Simulation summary

| Formula | Case | Theory | Remark | Result |
|---|---|---|---|---|
| N in place of O in the a-HfO2 stack between TiN(001) electrodes, with an added 5.2 O/nm² | 2.1 Å from the electrode's outer plane at interface 1, at a site bonded to 1 Hf + 1 Ti, 8.6×10¹³ per cm² | hybrid DFT (HSE06) | one site in one model | number of Bader electrons that the electrode gains from the defect -0.10; Bader charge of the N atom -1.44 e |
| aluminum substituted for zirconium in a stack of orthorhombic Hf0.5Zr0.5O2 sandwiched between TiN(111) electrodes with 5.6 extra oxygen atoms per square nanometer | 5.4 Å from the electrode's outer plane at interface 1, in the orthorhombic Hf0.5Zr0.5O2, at a site bonded to 7 O, 6.3×10¹³ per cm² | LAK | one site in one model | number of Bader electrons that the electrode gains from the defect -0.36; Bader charge of the Al atom 2.59 e |
| N on O's site in a stack of amorphous Al2O3 between Mo(110) electrodes | 1.1 Å from the electrode's outer plane at interface 1, at a site bonded to 1 Al + 3 Mo, 8.9×10¹³ per cm² | hybrid DFT (HSE06) | one site in one model | number of Bader electrons that the electrode gains from the defect -0.25; Bader charge of the N atom -1.62 e |
| O vacancy in a stack of monoclinic HfO2(010) sandwiched between W(110) electrodes | 4.4 Å from the electrode's outer plane at interface 2, in the monoclinic HfO2, at a site bonded to 3 Hf, 9.4×10¹³ per cm² | DFT (r2SCAN) | one site in one model; only metastable here | number of Bader electrons that the electrode gains from the defect 0.47; shortest distance across the vacancy, Hf-Hf 3.59 Å |
| N on O's site in a stack of amorphous HfO2 between TaN(001) electrodes | 2.1 Å from the electrode's outer plane at interface 1, at a site bonded to 3 Hf + 1 Ta, 8.0×10¹³ per cm² | DFT (r2SCAN) | one site in one model | number of Bader electrons that the electrode gains from the defect -0.36; length of the N atom's shortest bond, to Ta 2.07 Å; Bader charge of the N atom -1.74 e |
| an O vacancy in a stack of monoclinic ZrO2(010) between TiN(001) electrodes with 5.5 more O per nm² | 4.2 Å from the electrode's outer plane at interface 2, in the monoclinic ZrO2, at a site bonded to 3 Zr, 9.2×10¹³ per cm² | LAK | one site in one model | number of Bader electrons that the electrode gains from the defect 0.90 |